ZrMnGe in P-62m was studied in GGA-PBEsol, where its formation energy from the elements equals -0.6 eV atom⁻¹.

Within rev-vdW-DF2, GeSi6C3 in R3m is found to have a formation energy from the elements of 0.2 eV atom⁻¹.